With r2SCAN meta-GGA, we obtain for Ag2HgSiSe4 in I-42m (strained +4.5% in shear between [110] and [001]) a calculated minimum direct band gap of 0.394 eV.
Calculations on ZrTiSe3Te in P3m1 with r2SCAN+rVV10 (remark: without LO-TO splitting) yield a maximum zone-center phonon frequency (no LO-TO splitting) of 291 cm^-1.
With DFT-LDA, we obtain for ZnLi3 in Pm-3m a formation enthalpy of -0.08 eV per atom.
With DFT (PBEsol), we obtain for ScZr3 in P4/mmm (using the YZr3 cell parameters) a ρλ perpendicular to the c-axis of 11.19 10⁻¹⁶ Ω m² and a (ρλ)_c of 12.86 10⁻¹⁶ Ω m².
With PET-OMat-S (machine-learned potential), we obtain for Co2AlGa2 in P-3m1 a C44 of 56.88 GPa, a Poisson's ratio (Voigt–Reuss–Hill average) of 0.284, a longitudinal sound velocity v_l (polycrystalline) of 5.680 km/s, a polycrystalline transverse sound velocity of 3.118 km/s and an elastic Debye temperature θ_D of 431.9 K.
Calculations on Na2ScSbSe4 in P2/m with DFT (PBEsol) yield a bulk modulus B_0 of 42 GPa.
With PBEsol+D3(BJ), we obtain for ordered Cd0.8Mg0.2S0.2Te0.8 in R3m a calculated minimum direct band gap of 0.351 eV.
Calculations on Pt5AlGa in P4/mmm with HSE06 hybrid DFT yield a calculated E_g of 0.00 eV.